DFT results

Q: What does SevenNet-0 (machine-learned potential) give for Ti2ZrHfO8 (space group Pmmm)?
A: The enthalpy of formation is -3.2 eV atom⁻¹.

Q: What does PBE+D3(BJ) give for a sheet of HfTaSe4 (space group C2/m) (1 layer)?
A: The enthalpy of formation is -0.9 eV atom⁻¹.